Simulation summary

With r²SCAN, we obtain for Ga6La2Ba (P6/mmm, No. 191) a unscreened plasma energy of free electrons of 2.83 eV, a least unscreened plasma energy over polarisations of 2.63 eV, a lowest plasmon of 11.90 eV, a sunlight absorbed by an opaque piece of 52 %, a daylight through a 10 nm film of 31 % and a width of hyperbolic range of 0.00 eV.
With r²SCAN, we obtain for Ni3CuZn4 (I4/mmm) a reflectance (450 nm) of 40 %, a reflectance (550 nm) of 53 %, a reflectance (633 nm) of 60 % and a reflectance (650 nm) of 62 %.